Calculated properties

amorphous InGaZnO4 (cooled at 3 K/ps), O atom (bonded to 2 Ga and 1 Zn; 3.09 Å from the defect) at an O vacancy with one H 2.2 Å away (charge -1; as H on metal; the missing O was bonded to 2 Ga and 1 Zn; the metals nearest to the vacant site are Ga at 1.6 Å, Ga at 1.6 Å, Zn at 2.1 Å, Ga at 3.2 Å and Zn at 3.4 Å) by HSE06 on r2SCAN geometries (remark: such values missed their lab check; a learned potential made the glass; metals trap two of the electrons, and in HSE06 such forms are almost never as stable as charge +1) → ¹⁷O quadrupole coupling constant (C_Q) 5.16 MHz
interstitial O at the Σ5 (310)[001] symmetric tilt grain boundary in θ-CuAl2, 1.1 solutes per nm² of boundary by r2SCAN + Landauer transport (remark: this method missed its lab check on pure metals' clean boundaries; may include another fault beside the boundary; may not be converged) → segregation-induced change in GB specific resistance 0.161 fΩ m², resistance-area product 0.663 fΩ m², mean probability of electron backscattering at the interface 38.0 %, specific Landauer conductance (per unit area) 0.5736 ×10¹⁵ S/m²